Simulation summary

LaPtSb (F-43m)
functional: mBJ
remark: doubtful: the gap is so narrow that the bands may be inverted
electron effective mass m*: 0.03 m₀

MgAgGaSe2S (P1)
functional: optPBE-vdW
electron effective mass m*: 0.13 m₀

AgInTe2O8 (C2/m)
functional: PBEsol
electron effective mass m*: 0.42 m₀

Be2CuInTe4 (I-42m)
functional: LDA
electron effective mass m*: 0.32 m₀

CaZn2WO6 (R3)
functional: r2SCAN+D3(BJ)
remark: doubtful
electron effective mass m*: 1.63 m₀

AuGaS2 (R-3m)
functional: PBEsol
electron effective mass m*: 0.24 m₀

Cs2NaLuI6 (Fm-3m)
functional: N12
remark: doubtful
electron effective mass m*: 1.01 m₀

Fr2Na3Cl5 (C2/m)
functional: HISS
electron effective mass m*: 0.38 m₀